According to DFT-r2SCAN, Sc₆C₂O₃N in C2/m, monoclinic has a stiffness matrix element C46 of -9.6 GPa.